Compound  System  Functional  Remark  Result
amorphous SiO2 with 4.1 OH per nm²  etch step (*O)SiF3 + H2O(g) → *OH + SiF3(OH)(g) (H2O breaking the last Si-O back bond; once the site has reacted with 2 HF), at a site where one Si atom starts bonded to F at 1.57, F at 1.57, F at 1.57, O at 1.59 Å, 1.45 nm² cell  ωB97M-V//r2SCAN+rVV10 with a CCSD(T) cluster correction  r2SCAN+rVV10 missed its lab check on barriers; one patch of a glass that a learned potential made; one site of one small amorphous model; the surface is metastable, as it has a lower form  activation barrier relative to the adsorbed state 1.68 eV; energy of the TS referenced to the separated reactants 0.89 eV; reverse barrier from the adsorbed products 1.18 eV
Si(110), with one H on each top Si atom  etch step (*Si)(*SiH)2SiH + HCl(g) → (*Si)(*SiH)2SiCl + H2(g) (HCl replacing H), 1.25 nm² cell  HSE06-D3(BJ)//r2SCAN+rVV10 with a CCSD(T) cluster correction  r2SCAN+rVV10 missed its lab check on barriers  activation barrier relative to the adsorbed reactants 1.66 eV; ΔE‡ measured from the separated reactants 1.54 eV; reverse barrier from the adsorbed products 1.60 eV